Calculated properties

titanite-type CaGe2O5 [C2/c], Ni substituting for Ge (6-fold site), 1 in 8 / r2SCAN+rVV10 / substitution energy: 3.66 eV
scheelite ZrGeO4, Ga_Zr defect, on 1 of 8 sublattice sites / r²SCAN / substitution energy: 9.02 eV